{"compound": "HfRhCuSi2", "space_group": "I-4m2", "method": "LDA (VWN)", "electronic DOS in a window of about ±0.2 eV centered on the Fermi energy [states/eV per atom]": 0.446}